DFT-PBEsol gives HfZr2N3 (P-3m1) an elastic constant C33 of 440.5 GPa, an elastic constant C44 of 206.8 GPa, a Drude plasma energy (mean over directions) of 8.244 eV, a Drude plasma energy (in the basal plane) of 8.352 eV, a Drude plasma energy (along c) of 8.023 eV and a resistivity times mean free path, ρλ (mean over directions) of 7.275 10⁻¹⁶ Ω m². DFT-r2SCAN gives PtLi₂ (#191) an elastic constant C33 of 246.1 GPa, an elastic constant C44 of 17.07 GPa, a Poisson's ratio (Hill average) of 0.308, a longitudinal speed of sound in a polycrystal of 3.588 km/s, a transverse speed of sound in a polycrystal of 1.890 km/s and an elastic Debye temperature of 264.0 K. DFT-PBE predicts that Sn₂CaSrO₆ (#123) has an elastic constant C33 of 285.3 GPa, an elastic constant C44 of 70.75 GPa, a Poisson's ratio (Hill average) of 0.260, a longitudinal speed of sound in a polycrystal of 6.770 km/s, a transverse speed of sound in a polycrystal of 3.858 km/s and an elastic Debye temperature of 534.5 K. rev-vdW-DF2 predicts that Ge₃C (#160) has an elastic constant C33 of 193.0 GPa, an elastic constant C44 of 51.49 GPa, a Poisson's ratio (Hill average) of 0.241, a Vickers hardness (empirical estimate) of 7.564 GPa, a longitudinal speed of sound in a polycrystal of 5.277 km/s and a transverse speed of sound in a polycrystal of 3.083 km/s.